HSE06@PBE run on GeSb2Te4 (GST124), neutral Te_Ge defect in a sheet, supercell size: 28 atoms (remark: doubtful) finished: E_vac − E_VBM = 4.55 eV
revPBE+D3(BJ) run on GaAl2PAs2(010) (Imm2), 12.0-Å-thick slab (remark: doubtful: the cell isn't fully relaxed) finished: E_vac − E_VBM = 5.21 eV
PBE+D3(BJ) run on Zn2SSe(11-20) (P3m1), 7.9-Å-thick slab finished: E_vac − E_VBM = 6.03 eV
PBEsol run on B2PSb(11-20) (P3m1), 3.5-Å-thick slab finished: E_vac − E_VBM = 5.17 eV